Calculated properties

At the r2SCAN+rVV10 level, rhombohedral YLaTeSe [R3m, no. 160] shows a modulus of elasticity in shear of 37.5 GPa, a Young's modulus of 95.5 GPa, a Poisson coefficient of 0.27, a D$_{calc}$ of 6.30 g/cc, a bulk modulus under hydrostatic loading of 69.6 GPa and a universal elastic anisotropy index of 0.86.

At the DFT-r2SCAN level, orthorhombic InMg$_2$Ca [Pmmn, no. 59] shows a 3d-projected local density of states at the Fermi level per eV per calcium atom of 0.47, a 5s-projected local density of states at the Fermi level per eV per indium atom of 0.017 and a 5p-projected local density of states at the Fermi level per eV per indium atom of 0.36.

At the DFT-r2SCAN level, orthorhombic Mo$_{14}$NbZr [Cmmm, no. 65] shows an unscreened Drude plasma frequency ħω_p of 7.16 eV, a minimum principal-axis bare plasma energy ħω_p,min of 6.71 eV, a lowest bulk plasmon energy of 11.12 eV, a −ε$_1$/ε$_2$ at 633 nm of 0.06, a fraction of incident sunlight absorbed by an opaque specimen of 33 % and a daylight transmittance of a 10 nm film of 14 %.

According to DFT-r2SCAN, tetragonal Pd$_2$MgLa$_2$ [P4/mbm, no. 127] has an unscreened Drude plasma frequency ħω_p of 3.30 eV, a minimum principal-axis bare plasma energy ħω_p,min of 3.20 eV, a lowest bulk plasmon energy of 10.58 eV, a −ε$_1$/ε$_2$ at 633 nm of 0.37, a fraction of incident sunlight absorbed by an opaque specimen of 41 % and a daylight transmittance of a 10 nm film of 34 %.

According to DFT-r2SCAN, orthorhombic AuMgSc [Pnma, no. 62] has a D(E$_F$) with spin-orbit interaction of 0.45 per eV per atom.

According to r2SCAN+rVV10 shifted to the HSE06 gap, monoclinic Zn$_2$TeSe [Cm, no. 8] has a refractive index at 589 nm at 4° to the c axis of 2.86, a refractive index at 589 nm nearly parallel to a* of 2.87 and a refractive index for 589 nm light polarised parallel to the b-axis of 2.90.

According to DFT-r2SCAN, hexagonal Mg$_2$Eu [P6$_3$/mmc, no. 194] has an ε$_2$ at 3 eV excluding the intraband (Drude) term of 6.9 and an ε$_2$ at 5 eV excluding the intraband (Drude) term of 2.8.

At the DFT-r2SCAN level, Sr4AsBr5 [C2/m] shows a r2SCAN band gap without spin-orbit coupling of 2.19 eV.

According to r2SCAN+rVV10, Sn-119 Mossbauer data on orthorhombic SnBeCl$_4$ [Pmn2$_1$, no. 31] has a Sn IS vs. CaSnO$_3$ or SnO$_2$ of 4.13 mm/s, a Sn quadrupole splitting of -0.72 mm/s, a zz component of the Sn electric-field-gradient tensor in its principal axis system of 8.52 ×10²¹ V/m² and a Sn-site field-gradient asymmetry parameter of 0.37.

At the DFT-r2SCAN level, trigonal Pu$_2$YK$_3$O$_9$ [P$\bar{3}$m1, no. 164] shows a total spin moment (SOC included) of 1.87 μB per formula unit.

At the r2SCAN+U level, trigonal Np$_2$LaRb$_3$O$_9$ [P$\bar{3}$m1, no. 164] shows a maximum local spin magnetic moment μ$_{spin}$ within a sphere of 1.08 μB.

At the DFT-r2SCAN level, monoclinic Re$_2$ScO$_6$ [P2$_1$/c, no. 14] shows a Sc 3d electron count per atom (filled states) of 1.1, an E$_F$-referenced center of mass of the occupied Sc 3d partial DOS of -5.18 eV, a Re 5d electron count per atom (filled states) of 4.5, an E$_F$-referenced center of mass of the occupied Re 5d partial DOS of -5.21 eV, an O 2p electron count per atom (filled states) of 4.9 and an E$_F$-referenced center of mass of the occupied O 2p partial DOS of -5.55 eV.